{"compound": "reaction Rh(acac)2* + H* → Rh(acac)* + Hacac* on Si-terminated MnP-type RhSi(011) (axes b < a < c)", "system": "Hacac: acetylacetone (enol), acac: acetylacetonate", "method": "RPBE//rev-vdW-DF2", "activation barrier with respect to the separately adsorbed reactants [eV]": 1.48}
{"compound": "ZrO2 in the polar orthorhombic phase (space group Pca2_1, No. 29) with uncompensated V_O on 3.12% of O sites", "system": "zero external stress, Zr32O62 periodic cell, one domain, index 1 for the long axis and 3 for the polar axis, pointing along P relative to fluorite", "method": "HSE06", "remark": "not checked against measurements", "elastic stiffness coefficient c11 (Voigt notation) [GPa]": 353, "elastic stiffness coefficient c22 (Voigt notation) [GPa]": 387, "elastic stiffness coefficient c33 (Voigt notation) [GPa]": 364, "elastic stiffness coefficient c23 (Voigt notation) [GPa]": 123, "elastic stiffness coefficient c13 (Voigt notation) [GPa]": 101, "elastic stiffness coefficient c12 (Voigt notation) [GPa]": 138}
{"compound": "lone Cl ad-atom directly on AlN(10-10), with no layer in between", "method": "PBEsol", "remark": "the same calculation in r2SCAN+rVV10 missed its lab check on barriers", "second-lowest directional hopping barrier for surface diffusion [eV]": 1.505}
{"compound": "mono-H-terminated Si(100)-(2×1) (one H bonded to each dimer atom)", "system": "etch step (*Si)SiH3 + *Si-H → *Si-*Si + SiH4(g), where the two that stay were already bonded before the step (SiH4 leaving, with a neighbour's H; once the site has reacted with 2 H2), surface area of 1.18 nm² per cell", "method": "HSE06-D3(BJ)//r2SCAN+rVV10 with a CCSD(T) cluster correction", "remark": "r2SCAN+rVV10 missed its lab check on desorption", "E_rxn to the isolated products [eV]": 1.80}
{"compound": "Al2SiO5 (amorphous)", "system": "reaction Si-O + HF → Si-F + H-O of one molecule with one Si-O bond, at one 1.58 Å bond chosen for a low-energy saddle point, where the Si under attack has 4 O neighbours and the leaving O has 1 Si and 1 Al, its other bond lying at 142° to this one", "method": "rev-vdW-DF2 on r2SCAN+rVV10 geometries", "remark": "not checked against measurements; a learned potential made the glass; the search is unsure in glasses with a metal", "insertion energy of the intact molecule from the gas phase to a site beside the bond in the empty glass [eV]": -0.69}
{"compound": "amorphous In-Ga-Zn oxide (In:Ga:Zn = 4:2:3)", "system": "In atom (neighbours O at 2.07, 2.12, 2.18 and 2.19 Å; H at 1.78 Å; nearest metal Zn at 3.20 Å; 1.78 Å from the defect) at interstitial H (charge -1; as H on metal; nearest metals In at 1.8 Å, Zn at 1.8 Å, Ga at 2.8 Å, In at 2.9 Å and Zn at 3.0 Å)", "method": "LAK ΔSCF on r2SCAN geometries", "remark": "not checked against measurements; a learned potential made the glass; usually not the lowest form at this charge; without the cell's charged background, about 0.2 eV higher per unit of positive charge", "EB(In 3d) − ⟨EB(In 3d, defect-free film)⟩ [eV]": -0.09}
{"compound": "gaseous Hacac⁺", "system": "doublet, cation of: acetylacetone (enol)", "method": "ωB97X-D3(BJ)", "shortest C–H bond length [Å]": 1.094, "longest C–H bond length [Å]": 1.104, "smallest carbon-carbon bond distance [Å]": 1.460, "greatest internuclear distance between two C atoms bonded to each other [Å]": 1.489, "shortest C–O bond length [Å]": 1.237, "longest C–O bond length [Å]": 1.266}
{"compound": "amorphous InGaZnO4 of low density (5.53 g/cm³)", "system": "In atom (bonded to 5 O; 3.87 Å from the defect) at an O vacancy holding one H (charge +1; as H on metal; the missing O was bonded to 2 In and 1 Ga; nearest metals In at 2.0 Å, In at 2.2 Å, Ga at 2.9 Å, Ga at 3.1 Å and Zn at 3.2 Å)", "method": "HSE06 on r2SCAN geometries", "remark": "such values missed their lab check, which had only other elements; a learned potential made the glass", "¹¹⁵In quadrupolar coupling constant C_Q [MHz]": -244}
{"compound": "e + SnHCl2 → H + SnCl2+ + 2e (dissociative ionization, gas phase)", "method": "PBE0-D3(BJ)//ωB97X-D3(BJ)", "remark": "not checked against measurements", "thermochemical threshold Eth(0 K) [eV]": 10.87}
{"compound": "2H-tungsten disulfide", "space_group": "P6_3/mmc, hexagonal", "system": "H_i–V_S, 2H polytype, lattice parameters from experiment, C3v defect in the +1 charge state", "method": "RPBE", "average distance between the defect H atom and 3 neighboring W atoms [Å]": 2.047}
{"compound": "CHC-covered Ru/Si-terminated RuSi(110) in the CsCl structure", "system": "in-plane cell area 0.97 nm²", "method": "optB88-vdW//rev-vdW-DF2", "remark": "not checked against measurements; the surface itself rearranges", "average formation energy per adsorbate with respect to CH4 and H2 gases, 11.3 adsorbates/nm² [eV]": 4.19}
{"compound": "a-SiO2 with an OH site density of 4.1 sites/nm²", "system": "bis(ethylcyclopentadienyl)ruthenium adsorbed on a full inhibitor layer of (dimethylamino)trimethylsilane (bound by SiMe3(NMe2) + H* → SiC3H9* + C2H7N; 2.8 per nm²), less one molecule per cell,, A = 1.45 nm² per cell", "method": "transition-state theory on HSE06-D3(BJ)//r2SCAN+rVV10", "remark": "not checked against measurements; one patch of a glass that a learned potential made; the slab has a lower form; with estimated vibrations", "Arrhenius activation energy for molecular desorption (250 °C) [eV]": 0.73, "log10 of the rate coefficient for molecular desorption in s⁻¹ at 150 °C": 9.5, "log10 of the rate coefficient for molecular desorption in s⁻¹ at 250 °C": 11.2, "log10 of the rate coefficient for molecular desorption in s⁻¹ at 350 °C": 12.3}
{"compound": "fluorine interstitial impurity at the Σ3 (112)[1-10] symmetric tilt grain boundary of CsCl-type NiAl", "system": "A = 0.80 nm² per solute", "method": "r²SCAN", "remark": "not checked against measurements", "Rice-Wang strengthening energy per solute atom (positive = strengthening, negative = embrittling), solute in its most stable site on either fracture surface [eV]": -3.86, "solute-induced change in work of separation, with the solute at its most stable site on either fracture surface [J m⁻²]": -0.77, "FS segregation energy of the solute from an interstitial site in bulk NiAl, minimum-energy site on either fracture surface (negative = bound) [eV]": -4.72}
{"compound": "Al2O3(0001) (α phase, clean surface)", "system": "Cl atom (in Cl3Hf; bonded to Hf) of the adsorbed product of the step HfCl4 → HfCl3* + Cl*, adsorbed at an areal density of 0.73/nm²", "method": "r2SCAN ΔSCF on r2SCAN+rVV10 geometries", "remark": "its lab check passed, but had no case like this; the product may have lower forms", "Cl 2p3/2 binding energy (referenced to the vacuum level of the adsorbate-free surface, calibrated to one measured line) [eV]": 203.43}
{"compound": "O interstitial in amorphous In-Ga-Zn-O (In:Ga:Zn = 2:3:1)", "system": "at a site where it rests at charge 0 as a peroxide ion, with O bonded to In at 2.12 Å, In at 2.19 Å, and O bonded to Ga at 2.00 Å, Ga at 2.03 Å", "method": "HSE06 (relaxed in HSE06)", "remark": "a learned potential made the glass; not checked against measurements, and a related check on crystals missed; one site in one model", "E_CBM - E(0/-1) [eV]": 0.94, "E_CBM - E(-1/-2) [eV]": 1.52, "E(0/-2) - E_VBM [eV]": 1.61, "acceptor ionization energy (0/-1) [eV]": 1.90, "E(-1/-2) - E_VBM [eV]": 1.33}
{"compound": "the gas-phase reaction Si(OMe)3(StBu) → Si(OMe)3(SH) + Me2C=CH2", "method": "ωB97M(2)//PBE0-D3(BJ)", "remark": "not checked against measurements", "298 K reaction enthalpy [kJ mol⁻¹]": 78.7}
{"compound": "Ta4N3", "space_group": "I4/mmm", "system": "W migration by the vacancy mechanism, an ordered alloy, on Ta's site, paired with a vacancy of Ta", "method": "r²SCAN", "remark": "not checked against measurements; a lower path may be missing; activation energies built on it missed their lab check", "migration energy in the (001) plane [eV]": 4.09, "upper limit on the migration energy for diffusion in all three dimensions [eV]": 5.56, "peak energy of the highest impurity–vacancy exchange step, measured from the most strongly bound impurity–vacancy pair [eV]": 3.68}
{"compound": "an interstitial O2 molecule in amorphous In-Ga-Zn oxide (In:Ga:Zn = 1:3:6)", "system": "at a site beside a void where it rests at charge 0 as a triplet O2 molecule, with O bonded to no metal, and O bonded to no metal", "method": "HISS", "remark": "a learned potential made the glass; not checked against measurements, and a related check on crystals missed; one site in one model; includes a lasting rearrangement of the glass", "defect correlation energy U_eff [eV]": 0.21}
{"compound": "Ru cluster with 6 atoms on a free-standing MoS2 single layer containing V_S at one in 16 top S sites", "system": "prior to any reaction with the substrate", "method": "HSE06+D3(BJ)//r2SCAN+rVV10", "remark": "the same calculation in r2SCAN+rVV10 missed its lab check; the program warned about an electronic state; the flat form isn't level", "energy of the heaped or upright form less the flat-lying form [eV]": -1.07}
{"compound": "amorphous In-Ga-O with In:Ga = 1:2", "system": "O atom (bonded to 3 Ga; to 2 In and 2 Ga without the defect; 2.80 Å from the defect) at interstitial H (charge -1; as a hydroxyl; nearest metals Ga at 2.5 Å, In at 2.6 Å, Ga at 2.7 Å, In at 2.7 Å and In at 3.5 Å)", "method": "HSE06 on r2SCAN geometries", "remark": "such values missed their lab check; a learned potential made the glass; metals trap two of the electrons, and in HSE06 such forms are almost never as stable as charge +1; includes a lasting rearrangement of the glass", "¹⁷O quadrupolar coupling constant C_Q [MHz]": 5.09}
{"compound": "gaseous PbI3", "system": "name: lead triiodide", "method": "r2SCAN-D4//ωB97X-D3(BJ)", "remark": "not checked against measurements; probably a little low, as the bonds to iodine come out too short", "EA (vertical) [eV]": 3.54, "vertical electron detachment energy of the anion [eV]": 4.07}
{"compound": "orthorhombic Pca2₁ ZrO2", "system": "(011) film, +3% epitaxial strain", "method": "r2SCAN+rVV10", "effective coordination number of zirconium": 6.4, "average first-shell bond length of Zr [Å]": 2.154, "effective coordination number of oxygen": 3.3, "average first-shell bond length of O [Å]": 2.154}
{"compound": "amorphous In-Zn oxide (In:Zn = 1:5)", "system": "Zn atom (bonded to 4 O at 1.91 to 1.99 Å), defect-free, quenched sample 1", "method": "LAK on r2SCAN geometries", "remark": "such values missed their lab check; a learned potential made the glass", "C_Q(⁶⁷Zn) [MHz]": 14.4}
{"compound": "In-Ga-Zn oxide (amorphous, 2:1:2 metal atomic ratio)", "system": "In atom (bonded to 5 O and 1 H; to 6 O without the defect; 2.01 Å from the defect) at an O vacancy holding two H (charge +2; as one H on metal and a hydroxyl; the missing O was bonded to 2 In and 2 Zn; nearest metals In at 2.2 Å, In at 2.6 Å, Zn at 2.7 Å, Zn at 3.0 Å and In at 3.8 Å)", "method": "r²SCAN", "remark": "not checked against measurements; a learned potential made the glass; the structure isn't a minimum in HSE06; without the cell's charged background, about 0.2 eV higher per unit of positive charge; with the core hole its sign may differ", "initial-state In 1s core-level binding energy shift relative to the In average in the defect-free film [eV]": 0.17, "In 1s binding energy shift in the initial-state approximation, relative to the same atom without the defect [eV]": 0.33}
{"compound": "amorphous Ga-Zn-O with Ga:Zn = 5:1", "system": "Ga atom (bonded to 4 O; 3.20 Å from the defect) at an O vacancy (charge +2; the missing O was bonded to 3 Ga and 1 Zn; nearest metals Ga at 2.1 Å, Ga at 2.3 Å, Ga at 2.8 Å, Zn at 2.9 Å and Ga at 3.1 Å)", "method": "r²SCAN", "remark": "not checked against measurements; a learned potential made the glass; includes a lasting rearrangement of the glass; without the cell's charged background, about 0.2 eV higher per unit of positive charge; with the core hole its sign may differ", "initial-state Ga 1s core-level binding energy shift relative to the Ga average in the defect-free film [eV]": 0.10, "Ga 1s binding energy shift in the initial-state approximation, relative to the same atom without the defect [eV]": 0.35}
{"compound": "Σ31 (7-32)[11-2] symmetric tilt grain boundary in fcc Cu", "method": "r²SCAN", "remark": "this method missed its lab check; a lower structure may exist", "GB energy [J m⁻²]": 0.792, "Vxs/A [Å]": 0.14}
{"compound": "In-Ga-Zn oxide (amorphous, 2:2:1 metal atomic ratio)", "system": "O atom (bonded to 2 In and 1 Zn at 1.98 to 2.06 Å), non-defective cell, melt-quench realization 2", "method": "r²SCAN", "remark": "such values missed their lab check; a learned potential made the glass", "¹⁷O quadrupolar coupling constant C_Q [MHz]": 5.26, "electric-field-gradient (EFG) asymmetry η": 0.17}
{"compound": "amorphous Ga2O3", "system": "O atom (of a hydroxyl; neighbours Ga at 1.90 Å (which has 5 O), Ga at 2.01 Å (6 O); H at 0.969 Å; 0.97 Å from the defect) at interstitial H (charge +1; as a hydroxyl; nearest metals Ga at 2.3 Å, Ga at 2.6 Å, Ga at 2.7 Å, Ga at 2.8 Å and Ga at 2.9 Å), 1 eV broadening, energy scale calibrated to ZnO's measured peak", "method": "r2SCAN with a full core hole", "remark": "not checked against measurements; a learned potential made the glass; includes a lasting rearrangement of the glass", "peak absorption cross section at the oxygen K edge (1st peak out of 2) [Mb]": 1.56, "absolute height of the 2nd of 2 peaks in the oxygen K-edge absorption spectrum [Mb]": 0.77}
{"compound": "4H-SiC", "space_group": "P63mc", "system": "Pt on C's site, 4H polytype, quasi-cubic (k) C site, charge +2, no free-carrier scattering, averaged over directions", "method": "PBEsol (partly with r2SCAN force constants) + T-matrix and Boltzmann transport", "remark": "the same calculation in r2SCAN missed its lab check on dopants that give free carriers; the defect's scattering is probably a little low; from a small supercell, whose images affect the defect strongly", "lattice contribution to the thermal conductivity at 300 K with 1 × 10¹⁷ defects per cm³ [W/m·K]": 420, "lattice thermal conductivity (LTC) with 1 × 10^18 defects/cm^3 at T = 300 K [W/m·K]": 391, "lattice thermal conductivity at 300 K for a defect concentration of 1 × 10¹⁹ cm⁻³ [W/m·K]": 283, "κph (T = 300 K, N_def = 1 × 10²⁰ cm⁻³) [W/m·K]": 109}
{"compound": "one adsorbed Ir atom at a B-type step (triangular, {111}-like step face) on Ir(111)", "method": "transition-state theory on RPBE with r2SCAN+rVV10's prefactor", "remark": "the same calculation in r2SCAN+rVV10 missed its lab check on barriers", "edge-diffusion jump rate per path along the base of the step at 25 °C [s⁻¹]": 0.0016, "edge-diffusion jump rate per path along the base of the step at 100 °C [s⁻¹]": 1.6, "edge-diffusion jump rate per path along the base of the step at 250 °C [s⁻¹]": 4000, "edge-diffusion jump rate per path along the base of the step at 400 °C [s⁻¹]": 310000}
{"compound": "loss of O⁺ from gas-phase ReO2F3⁺ leaving neutral ReOF3", "method": "ωB97M-V//ωB97X-D3(BJ)", "remark": "not checked against measurements", "dissociation energy D_0 [eV]": 6.38}
{"compound": "reaction Al(CH3CH(CH2)CH3)(acac)* → Al(CH3CH(CH2)CH3)* + acac* on Al-terminated θ-CuAl2(001)", "system": "acac: acetylacetonate", "method": "harmonic transition-state theory on optB88-vdW//rev-vdW-DF2", "remark": "the same calculation in rev-vdW-DF2 missed its lab check on barriers; the surface itself rearranges; DFT didn't follow the whole path", "log10 of the reverse reaction rate per site in s⁻¹ at unit coverages and 300 °C": 9.5}